* double perovskite ReBa2LiO6: the Bethe-Salpeter equation (on r2SCAN's bands) total oscillator strength of the lowest bright exciton 1.18 per nm³, E(S1) − E(T1) 476.2 meV, oscillator strength of the first bright exciton along its strongest polarization direction 1.2 per nm³, S1 exciton binding energy (BSE) 1.085 eV, energy of the first bright exciton relative to the lowest singlet exciton 548 meV, offset above S1 of the lowest singlet exciton that is not optically dark 548 meV
* Y8Ge5C2 in I-4: r2SCAN rms Fermi velocity 2.23 10⁵ m/s
* LuBiTe3 in R3m: Boltzmann equation in r2SCAN+D4 BTE-calculated mean phonon thermal conductivity κph at 300 K using the r²SCAN functional 2.11 W/m-K
* Fe4Al in R-3m: r2SCAN formation energy from the elements -0.15 eV atom⁻¹